crystal; space group; system; method; remark; result
porous OSG low-k dielectric (SiCOH) with Si:CH3 = 3:2 (represented by Si₂₇C₁₈O₄₅H₅₄); -; one NO molecule, at one cell's bottleneck, centred 2.99 Å from the nearest atom of the undisturbed glass, closest contact N to H 2.86 Å; transition-state theory on r²SCAN+rVV10; "not checked against measurements; the glass is a bond-switching model; the search can miss sites where the gas takes an electron or reacts; a lower path may be missing; the top is approximate, as no saddle converged; uncertain by an order of magnitude or more; a real film may be far more permeable"; "log₁₀ gas permeability in mol·m/(m²·s·Pa), that cell, dilute limit, 25 °C -11.7; log₁₀ gas permeability in mol·m/(m²·s·Pa), that cell, dilute limit, 200 °C -12.1; log₁₀ gas permeability in mol·m/(m²·s·Pa), that cell, dilute limit, 400 °C -12.3"
Al(CH₃)F₂ adsorbate on Rh(100); -; -; optB88-vdW//rev-vdW-DF2; "the same calculation in rev-vdW-DF2 missed its lab check on binding energies; some starts fell apart, so it may be short-lived"; "ΔG_ads (harmonic approximation, 200 °C, 10 Pa) -0.08 eV; ΔG_ads (harmonic approximation, 300 °C, 10 Pa) 0.17 eV; ΔG_ads (harmonic approximation, 400 °C, 10 Pa) 0.41 eV"
reaction CuI* + Al* → AlI* + Cu* on Al/Cu-terminated η2-CuAl(001) (axes b < c < a); -; -; optB88-vdW//rev-vdW-DF2; this method puts whole depositions too far uphill; ΔE of reaction with adsorbates at infinite separation 0.41 eV
ordered Hf₀.₅Zr₀.₅O₂; Pc; Ga–vacancy complex (Ga_{Hf}–V_{O}), on the O site with 2 Hf + 1 Zr neighbours at a mean 2.11 Å, net spin 0 μB at charge -1 and 1 μB at charge -2; DFT (r2SCAN); such barriers missed their lab check, and real ones can be far lower; Eb,n (classical, CC diagram, q = -1 before capture) 0.11 eV
cubic ordered In₀.₂₅Al₀.₇₅As; P-43m; Ga-for-In substitution (Ga_{In}), an ordered alloy, with the pure elements as reservoirs; r²SCAN with HSE06 band edges; not checked against measurements; "ΔHf (EF = E_VBM + Eg/2) -0.18 eV; q minimizing the formation energy E_f(q) at EF = Eg/2 above the VBM 0.00 e"
regular As–As bond with a single additional N atom, near the Al₂O₃/As-terminated In₀.₅Ga₀.₅As(001) interface; -; 1.2 Å into the In0.5Ga0.5As from interface 1, the upper As-terminated (001) face of In0.5Ga0.5As against Al2O3; TASK; "one site in one model; one charge is only metastable; includes a wider rearrangement of the stack; the same calculation in HSE06 missed its lab check"; defect transition level (0/-1) above EV of In₀.₅Ga₀.₅As -0.41 eV
wurtzite AlN; P6₃mc; W-for-Al substitution (W_{Al}), charge 0, spin 3/2, about Cs symmetry, nucleus: Al with 4 N at 1.88 to 1.90 Å, 3.2 Å from the atom with the most spin; PBEsol on HSE06 geometries; the ground state is unsure; "²⁷Al quadrupolar coupling constant -0.93 MHz; spin density integrated over the atom's Voronoi cell 0.014 electrons"
AbA/BcB/CaC/AbA/BcB/AbA-stacked 6-layer WSe₂; -; sites lettered from the bottom, anions in capitals; DFT-LDA; not checked against measurements; calculated band gap Eg 0.88 eV
Pd₁ on H-passivated diamond(111) (one H per top C atom); -; -; r²SCAN+rVV10; -; "d(ad–H), shortest, most stable site 2.00 Å; vertical distance above the outermost atom of the clean surface, at the minimum-energy site 1.42 Å; Bader charge at the lowest-energy site -0.04 e; adatom local spin magnetic moment, magnitude, by Hirshfeld analysis at the energetically most favourable site 0.00 μ_B"
F⁻-mediated splitting of InCl₂(H₂O)-OIn(OH)₂(H₂O) (In₂O₃ model cluster) at its In–O bond under aqueous conditions; -; 3 further explicit waters, etchant at 1 mol/L, a path on which the metal first binds the new group; PBE0-D3(BJ)/SMD//B3LYP-D4; "this method missed its lab check; includes the metal's uptake of water; the metal may hold too few waters; forms with a further bridge, which can be much lower, were left out"; "Gibbs free energy of the reactant complex relative to the separated reactants at 25 °C -30.5 kJ mol⁻¹; G_rel of the 1st TS (forming In–F bond, 25 °C, zero at separated reactants) -0.1 kJ mol⁻¹; G(intermediate) − G(separated reactants) at 25 °C (bond intact, new non-aqua ligand on the metal) -37.9 kJ mol⁻¹; G(TS2) − G(separated reactants) for the In–O bond-breaking step at 25 °C -1.0 kJ mol⁻¹; relative free energy of the product complex (PC) at 25 °C, with the sum of the isolated reactants set to zero -8.4 kJ mol⁻¹"
monoclinic HfO₂; -; Ca–N complex (Ca_{Hf}–N_{O}), charge +2, spin 1/2, on the O site with 3 Hf at a mean 2.08 Å, about C1 symmetry, nucleus: N with 2 O at 1.35 to 1.36 Å, 2 Hf at 2.38 to 2.60 Å and 1 Ca at 2.49 Å, part of the defect and with the most spin; r²SCAN on HSE06 geometries; in a test radical the isotropic part was over 25% off the all-electron value; "¹⁴N isotropic hyperfine coupling constant 56.0 MHz; ¹⁴N anisotropic hyperfine constant b (A∥ = a + 2b) 38.6 MHz"
reaction H₂* → 2 H* on CH₃-precovered (8.5 nm⁻²), Al/Ni-terminated NiAl(110); -; 0.94 nm² cell; harmonic transition-state theory on optB88-vdW//rev-vdW-DF2; "the same calculation in rev-vdW-DF2 missed its lab check on clean surfaces' barriers; DFT didn't follow the whole path"; "log10(kf/s⁻¹) at 200 °C 0.2; log10(kf/s⁻¹) at 300 °C 1.9; log10(kf/s⁻¹) at 400 °C 3.1; log10 kb (s⁻¹ per site, unit coverages) at 300 °C 2.9; log10 γ (reaction probability per gas-phase collision with the surface, no blocking by the layer, 300 °C) -9.6"
Ge(100)-(2×1), with one SH and one H on each dimer, and every SH on the same side of the row; -; "W atom (in F5W; bonded to 5 F, and to S of the surface) of the adsorbed product of the step S-H* + WF6 → S-WF5* + HF, coverage 0.78 per nm²"; r²SCAN ΔSCF on r²SCAN+rVV10 geometries; "its lab check passed, but had no case like this; its calibration, in a metal, may not carry over; the product may have lower forms; less sure, as electrons probably drifted into a level that the hole pulls down; functionals disagree widely; less sure for a transition metal in a compound"; EB(W 4f7/2) (adsorbate-free surface E_vac = 0, calibrated to one experimental line) 40.40 eV
ZB InP; -; In antisite on the P site (In_{P}), net spin 0 μB at charge +4 and 1 μB at charge +3; hybrid DFT (HSE06); "one charge is never the lowest (negative U); the carrier changes its orbital on the way; such barriers missed their lab check, and real ones can be far lower"; "electron capture barrier from Marcus theory (initial charge state +4) 0.13 eV; height of the crossing point above the initial-state minimum in the configuration coordinate diagram, hole capture at q = +3 0.02 eV; Marcus hole-capture barrier, q = +3 0.01 eV"
SiO₂ (amorphous, OH coverage 4.1 nm⁻²); -; "reaction O-H* + O-Pd(acac)* → (O)2Pd* + Hacac (later ligand exchange; following O-H* + Pd(acac)2 → O-Pd(acac)* + Hacac; the grafted Pd is bonded to one O and one OH of the surface), 1.45 nm² cell"; rev-vdW-DF2//r²SCAN+rVV10; "not checked against measurements; may be largely strain; one patch of a glass that a learned potential made; the initial surface has a lower form"; "reaction energy to the separated products 3.29 eV; ΔE to the adsorbed products (before desorption) 0.72 eV"
the gas-phase protolysis AlH(CH3)2 + HBr → Al(CH3)2Br + H2; -; -; ωB97X-D3(BJ); -; "d(Al–Br) of the new bond in the first product 2.27 Å; Mayer bond order of the new Al-Br bond in the first product 1.12; charge on Al in the first product from Hirshfeld population analysis 0.55 e; new H-H bond length (product 2) 0.76 Å; H–H Mayer bond order (newly formed bond, second product) 1.00"
RuCl₄ + HI → RuCl₃I + HCl (gas-phase protonolysis); -; -; PW6B95-D3(BJ) on a saddle from the learned potential OrbMol-v2; "not checked against measurements; DFT didn't confirm this saddle; a ground state's spin is unsure"; singlet transition-state energy without ZPE relative to the free reactants 36.8 kJ mol⁻¹
orthorhombic TiSi₂; Fddd; interstitial Ar diffusion, at rest Ar takes a site of Si and pushes that atom out, with a the shortest axis and c the longest, at the highest saddle for diffusion within the (010) plane, Ar next to 4 Ti and 6 Si, host Si displaced off the lattice sites; DFT (r2SCAN); rough, from a coarse k-mesh; relaxation volume 31.0 Å3
reaction Ru(C6H6)(chd)* → Ru(C6H6)* + chd* on Al-terminated RuAl(100) precovered with 16.1 H per nm²; -; 1.61 nm² cell, chd: 1,3-cyclohexadiene; harmonic transition-state theory on optB88-vdW//rev-vdW-DF2; "the same calculation in rev-vdW-DF2 missed its lab check on clean surfaces' barriers; only an estimate, as no saddle converged; may be too fast, as any rise to the separated fragments isn't counted"; "log10(kf/s⁻¹) at 200 °C -16.1; log10(kf/s⁻¹) at 300 °C -11.1; log10(kf/s⁻¹) at 400 °C -7.6; log10 γ (reaction probability per gas-phase collision with the surface, no blocking by the layer, 300 °C) -14.9"
zincblende GaAs; -; Si–Si complex (Si_{As}–Si_{As}), charge 0; DFT (r2SCAN); "such values missed their lab check, which had only other elements; the ground state's spin is unsure; one k-point can split like atoms by about 0.3 eV"; "initial-state shift in Ga 2p core-electron binding energy (ΔCEBE) from its perfect-crystal value, for a single atom 1.5 Å from the defect center -0.61 eV; initial-state Ga 2p core-level binding-energy shift relative to the perfect crystal, averaged over 4 atoms 3.1 Å from the defect center -0.50 eV; initial-state Ga 2p core-level binding-energy shift relative to the perfect crystal, averaged over 2 atoms 4.2 Å from the defect center -0.29 eV"
2H-MoS2; P63/mmc; N on S's site next to Ti on Mo's site, 2H polytype, at the measured lattice, charge -1, Cs symmetry, local vibrational mode: the 3rd highest of 5; RPBE; -; vibrational frequency in the harmonic approximation 511 cm⁻¹
decomposition of *(CH₃)₂NNH₂ to *N(CH₃)₂ and *NH₂ on NH-modified Mo(110) (NH coverage 10.7 nm⁻²); -; 1.12 nm² cell; harmonic transition-state theory on rev-vdW-DF2; "this method missed its lab check on clean surfaces' barriers; any barrier to entering the layer is left out; may be too fast, as any rise to the separated fragments isn't counted; further bonds break past the saddle"; log10 γ (reaction probability per gas-phase collision with the surface, no blocking by the layer, 300 °C) -4.3
cubic Sc₂O₃; -; interstitial Ag diffusion, path: the lowest for long-range travel, charge +1; DFT (r2SCAN); not checked against measurements; E_mig 1.28 eV
TiAlN2; I41/amd; Ga migration by the vacancy mechanism, an ordered alloy, on N's site, paired with a vacancy of N; PBEsol on r²SCAN geometries; "the same calculation in r2SCAN missed its lab check; diffusion in real samples may be far faster"; Q with thermal equilibrium vacancies (relative to N₂) 6.39 eV